When O at the Σ13 (431)[-111] STGB in fcc Cu (site of lowest segregation energy, one solute atom per 0.98 nm²) is calculated with r²SCAN, the shortest O-Cu distance from the solute is 1.97 Å, the Bader charge of the O solute is -1.10 e and the Voronoi volume of the O solute is 10.3 Å³.